At the DFT-r2SCAN level, LaNi2B2C (lanthanum nickel borocarbide) (I4/mmm, tetragonal) shows an Im ε_inter at ħω = 0.5 eV of 18, an Im ε_inter at ħω = 0.75 eV of 8.8, an Im ε_inter at ħω = 1 eV of 11, an Im ε_inter at ħω = 1.25 eV of 14, an Im ε_inter at ħω = 1.5 eV of 17 and an Im ε_inter at ħω = 2 eV of 23. According to r²SCAN+rVV10, Ba2RuAgN (P4/mmm) (remark: metallic, and in good metals electrons carry most of the heat) has a B/G ratio of 2.12, a P-wave velocity V_P of 3.98 km s⁻¹, a S-wave velocity V_S of 2.14 km s⁻¹, an average acoustic velocity of 2.39 km s⁻¹, a Debye temp. of 244 K and a minimum lattice thermal conductivity of 0.54 W/(m K). At the DFT-r2SCAN level, La3RhSi3 (C2/m, monoclinic) shows a density of states at the Fermi energy of 0.68 per eV per atom. At the r²SCAN+rVV10 level, GeP2Se6 (R3) shows an average QTAIM atomic volume of Ge of 13.9 Å^3, an average QTAIM atomic volume of P of 15.1 Å^3 and an average QTAIM atomic volume of Se of 29.8 Å^3.